DFT results

* SrLaZnRuO<sub>6</sub> (Pc, No. 7): r2SCAN meta-GGA E<sub>f</sub> -2.40 eV atom⁻¹
* Au3InBi2 (Cmcm): r²SCAN+rVV10 E<sub>f</sub> -0.09 eV atom⁻¹
* TiV3B8 (P6/mmm): r2SCAN meta-GGA E<sub>f</sub> -0.86 eV atom⁻¹
* barium silver bismuth selenide (BaAgBiSe<sub>3</sub>) (P2<sub>1</sub>/m, No. 11): r²SCAN+rVV10 E<sub>f</sub> -1.03 eV atom⁻¹